{"compound": "a-InGaZnO4 at a low density of 5.53 g/cm³", "system": "O atom (bonded to 3 In and 1 Zn; 3.99 Å from the defect) at an O vacancy holding one H (charge +1; as H on metal; the missing O was bonded to 3 Ga and 1 Zn; nearest metals Ga at 2.1 Å, Zn at 2.2 Å, Ga at 2.4 Å, Ga at 2.5 Å and Ga at 3.1 Å)", "method": "LAK on r2SCAN geometries", "remark": "such values missed their lab check; a learned potential made the glass; the structure isn't a minimum in HSE06", "C_Q (e²qQ/h) of ¹⁷O [MHz]": -2.39}
{"compound": "amorphous In-Ga-Zn-O (In:Ga:Zn = 3:1:2)", "system": "O atom (bonded to 2 In and 1 Ga at 1.85 to 2.13 Å), pristine structure from quench run 4", "method": "HSE06 on r2SCAN geometries", "remark": "such values missed their lab check; a learned potential made the glass", "C_Q (e²qQ/h) of ¹⁷O [MHz]": 4.40}